DFT results

Within r2SCAN meta-GGA, KTmS2 (R-3m) is found to have an electron band mass of 0.55 mₑ.